First-principles data

When cubic AgGaAl [F-43m] (spin-orbit: if heavy) is calculated with isotropic Eliashberg theory in r2SCAN, the isotropic Eliashberg Tc is 2.3 K.

When orthorhombic Ir4B3 [Fmm2] (spin-orbit: if heavy) is calculated with Eliashberg theory (on r2SCAN's linear response, with PBEsol's spin-orbit correction), the isotropic Eliashberg Tc is 0.0 K, the anisotropic Eliashberg Tc (r2SCAN, with any spin-orbit correction) is 0.0 K, the electron-phonon coupling constant λ is 0.26, the α²F-weighted log-average phonon energy from r2SCAN, including any correction for SOC is 20.8 meV, the Sommerfeld coefficient γ (r2SCAN, SOC-corrected where applicable) is 7.32 mJ/(mol K²) and the λ × mean-squared phonon energy from r2SCAN (SOC correction included, if any) is 303 meV².

We ran isotropic Eliashberg theory in PBEsol on CaCu2Si2 [I4/mmm] and found that its isotropic Eliashberg Tc is 0.0 K.

We ran isotropic Eliashberg theory in PBEsol on rhombohedral In2SbTe4 [R-3m] and found that its isotropic Eliashberg Tc is 0.5 K.

When orthorhombic YB [Cmcm] (spin-orbit: if heavy) is calculated with isotropic Eliashberg theory in r2SCAN, the isotropic Eliashberg Tc is 0.8 K.

We ran Eliashberg theory (on r2SCAN's linear response, with PBEsol's spin-orbit correction) on rhombohedral YHfN2 [R-3m] (spin-orbit: if heavy) and found that its isotropic Eliashberg Tc is 1.3 K, its anisotropic Eliashberg Tc (r2SCAN, with any spin-orbit correction) is 1.4 K, its electron-phonon coupling constant λ is 0.45, its α²F-weighted log-average phonon energy from r2SCAN, including any correction for SOC is 34.7 meV, its Sommerfeld coefficient γ (r2SCAN, SOC-corrected where applicable) is 2.89 mJ/(mol K²) and its defect-free London length λL calculated with r2SCAN, including the spin-orbit correction if any is 37 nm.

We ran Eliashberg theory (on r2SCAN's linear response, with PBEsol's spin-orbit correction) on tetragonal Ti2V2W3Zn [P4mm] (spin-orbit: if heavy) and found that its isotropic Eliashberg Tc is 3.0 K, its anisotropic Eliashberg Tc (r2SCAN, with any spin-orbit correction) is 3.5 K, its electron-phonon coupling constant λ is 0.62, its α²F-weighted log-average phonon energy from r2SCAN, including any correction for SOC is 17.1 meV, its Sommerfeld coefficient γ (r2SCAN, SOC-corrected where applicable) is 27.72 mJ/(mol K²) and its defect-free London length λL calculated with r2SCAN, including the spin-orbit correction if any is 58 nm.

When ζ-Ti4N3 is calculated with isotropic Eliashberg theory in r2SCAN, the isotropic Eliashberg Tc is 2.7 K.

When trigonal Pt3Te4 [P-3m1] (spin-orbit: if heavy) is calculated with Eliashberg theory (on r2SCAN's linear response, with PBEsol's spin-orbit correction), the isotropic Eliashberg Tc is 2.7 K, the anisotropic Eliashberg Tc (r2SCAN, with any spin-orbit correction) is 2.9 K, the electron-phonon coupling constant λ is 0.73, the α²F-weighted log-average phonon energy from r2SCAN, including any correction for SOC is 8.3 meV, the Sommerfeld coefficient γ (r2SCAN, SOC-corrected where applicable) is 14.04 mJ/(mol K²) and the defect-free London length λL calculated with r2SCAN, including the spin-orbit correction if any is 67 nm.

Experiment gives ZrB12 (Fm-3m) a superconducting temperature of 6 K (UB12 type, single crystal). When cubic zirconium dodecaboride [Fm-3m] is calculated with isotropic Eliashberg theory in PBEsol, the isotropic Eliashberg Tc is 3.0 K.

We ran isotropic Eliashberg theory in r2SCAN on tetragonal W2Tc5Ge2 [I4mm] and found that its isotropic Eliashberg Tc is 3.5 K.

We ran isotropic Eliashberg theory in r2SCAN on cubic Ni2GaGe [Fm-3m] (spin-orbit: if heavy) and found that its isotropic Eliashberg Tc is 4.2 K.

We ran Eliashberg theory (on r2SCAN's linear response, with PBEsol's spin-orbit correction) on tetragonal Ti2V2W2Zn [I4/mmm] (spin-orbit: if heavy) and found that its isotropic Eliashberg Tc is 7.6 K, its anisotropic Eliashberg Tc (r2SCAN, with any spin-orbit correction) is 8.2 K, its electron-phonon coupling constant λ is 0.83, its α²F-weighted log-average phonon energy from r2SCAN, including any correction for SOC is 17.0 meV, its Sommerfeld coefficient γ (r2SCAN, SOC-corrected where applicable) is 36.17 mJ/(mol K²) and its defect-free London length λL calculated with r2SCAN, including the spin-orbit correction if any is 65 nm.

We ran isotropic Eliashberg theory in r2SCAN on tetragonal Zr2Nb2Zn [I4/mmm] (spin-orbit: if heavy) and found that its isotropic Eliashberg Tc is 9.5 K.

When Li3Pd2H7 [I4/mmm] (spin-orbit: if heavy) is calculated with isotropic Eliashberg theory in r2SCAN, the isotropic Eliashberg Tc is 1.2 K.

We ran isotropic Eliashberg theory in PBEsol on orthorhombic Ti4ZnB6 [Cmmm] and found that its isotropic Eliashberg Tc is 0.0 K.